Computed values

When the reaction SiH4(g) → SiH3* + H* (dissociative adsorption) at facing atoms of two dimer rows (bare Si and bare Si) on clean Si(001)-2×1 (2.36 nm² cell) is calculated with transition-state theory on r²SCAN+rVV10 (remark: this method missed its lab check on barriers; a state with two lone dangling bonds may have a lower, spin-polarized form), the log10 of the gas-surface reaction rate in s⁻¹ per free site at a reactant gas pressure of 1 Torr and 600 °C is 4.5, the log10 of the gas-surface reaction rate in s⁻¹ per free site at a reactant gas pressure of 1 Torr and 800 °C is 4.2 and the log10 of the gas-surface reaction rate in s⁻¹ per free site at a reactant gas pressure of 1 Torr and 1000 °C is 4.0.